formula, system, functional, remark, quadrupole coupling C_Q of ¹⁷O [MHz]
amorphous InGaZnO4 with a low mass density of 5.24 g cm⁻³, "O atom (bonded to 2 In, 1 Ga and 1 Zn at 1.87 to 2.36 Å), defect-free, quenched sample 4", HSE06 on r2SCAN geometries, such values missed their lab check; a learned potential made the glass, 3.03